Simulation summary

## orthorhombic Zr2PdSi2 (space group Immm, orthorhombic)
GGA-PBEsol results
remark: without LO-TO splitting
top zone-centre optical mode: 444 cm⁻¹